Simulation summary

Task: estimate the HSE06@PBE result for Rb₅LiS₆ [Amm2, #38].
Answer: computed band gap 2.47 eV

Q: What does DFT (PBEsol) give for Ba3HfPb2O9 [P4/mmm] (remark: doubtful: it includes the strain energy of another functional's geometry)?
A: The formation energy is -2.37 eV per atom.